| compound | system | theory | remark | result |
|---|---|---|---|---|
| uncoated rutile-phase SnO$_{2}$(110) | ordered monolayer of the carboxylic acid C3H6O2 (R-COOH → RCOO* + H*, R = ethyl, H* on a surface anion), surface density 4.66 molecules per nm², 2 in each cell | optB88-vdW on rev-vdW-DF2 geometries | not checked against measurements; sensitive to the slab's thickness; not every molecule is bonded to the surface; protons moved, so the layer isn't quite the equation's product | reaction energy per molecule (from the uncoated surface and the gas, negative if favourable) -2.08 eV |
| adsorbate-free Ag(111) surface | ordered monolayer of the sulfonic acid C18H38O3S (R-SO3H → RSO3* + ½ H2, R = octadecyl), surface density 3.47 molecules per nm², 1 in each cell | optB88-vdW on rev-vdW-DF2 geometries | not checked against measurements | reaction energy per molecule (from the uncoated surface and the gas, negative if favourable) -2.98 eV |
| clean (110) facet of RuAl | ordered monolayer of the phosphonic acid C4H11O3P (R-PO(OH)2 → RPO3* + H2, R = butyl), surface density 3.19 molecules per nm², 2 in each cell | r2SCAN+rVV10 on rev-vdW-DF2 geometries | not checked against measurements; r2SCAN+rVV10's magnetism here may be an artefact; the molecules pull a cation off the surface, and may etch it | reaction energy per molecule (from the uncoated surface and the gas, negative if favourable) -2.82 eV |
| uncoated rutile-phase TiO$_{2}$(110) | ordered monolayer of the carboxylic acid C12H24O3 (R-COOH → RCOO* + H*, R = 11-hydroxyundecyl, H* on a surface anion), surface density 2.61 molecules per nm², 1 in each cell | r2SCAN+rVV10 on rev-vdW-DF2 geometries | not checked against measurements; sensitive to the slab's thickness | reaction energy per molecule (from the uncoated surface and the gas, negative if favourable) -2.83 eV |
| bare AlN(10-10) | ordered monolayer of the phosphonic acid C18H39O3P (R-PO(OH)2 → RPO3H* + H*, R = octadecyl, H* on a surface anion), 3.24 molecules per nm², 1 per cell | rev-vdW-DF2 | not checked against measurements; protons moved, so the layer isn't quite the equation's product | reaction energy per molecule (from the uncoated surface and the gas, negative if favourable) -7.87 eV; reaction energy per area (from the uncoated surface and the gas, negative if favourable) -25.5 eV/nm² |
| 4H-SiC(0001):OH, with a 1:1 ratio of OH to top-layer Si atoms | ordered monolayer of the aminosilane C11H19NSi (O-H* + R-SiMe2(NMe2) → O-SiMe2R* + HNMe2, R = benzyl), surface density 2.44 molecules per nm², 1 in each cell | r2SCAN+rVV10 on rev-vdW-DF2 geometries | not checked against measurements; on the hexagonally stacked one of this polytype's two terraces | reaction energy per molecule (from the uncoated surface and the gas, negative if favourable) -0.46 eV |
| bare Al(111) | ordered monolayer of the phosphonic acid C8H19O3P (R-PO(OH)2 → RPO3* + H2, R = octyl), 3.63 molecules per nm², 1 per cell | r2SCAN+rVV10 on rev-vdW-DF2 geometries | not checked against measurements; a thicker slab binds a little more weakly | reaction energy per molecule (from the uncoated surface and the gas, negative if favourable) -3.87 eV |
| adsorbate-free Pt(111) surface | ordered monolayer of the alkyne C6H10 (R-C≡CH → RCC* + ½ H2, R = butyl), surface density 3.75 molecules per nm², 1 in each cell | rev-vdW-DF2 | not checked against measurements | reaction energy per molecule (from the uncoated surface and the gas, negative if favourable) -1.54 eV; reaction energy per area (from the uncoated surface and the gas, negative if favourable) -5.8 eV/nm²; work function of the uncoated surface 5.99 eV |